First-principles data

manganese iron oxide (MnFeO2) [#123] / r2SCAN+U / formation energy: -1.7 eV/atom
lithium osmium niobium oxide (Li4OsNbO7) [#1] / DFT (r2SCAN) / net magnetic moment: 0.0 μB/atom
tin hydride (SnH4) [#15] / rev-vdW-DF2 / calculated band gap: 4.9 eV
LaSbOSe2 [P21/c] / DFT (r2SCAN) / net magnetic moment: 0.0 μB/atom
LiB3O5 [#1] / r2SCAN0 / calculated band gap: 9.8 eV; vs experiment: LiB3O5 (Pna21): band gap = 7.75 eV (298 K, direct)
KBO2 [#122] / DFT (r2SCAN) / formation energy: -2.2 eV/atom; vs experiment: KBO2 (R-3c): formation enthalpy = -981.6 kJ/mol (298.15 K)
Li3Cr5O8 [Pm] / r2SCAN+U / calculated least direct gap: 0.65 eV
niobium vanadium fluoride (NbVF8) [#65] / r2SCAN+U / formation energy: -3.2 eV/atom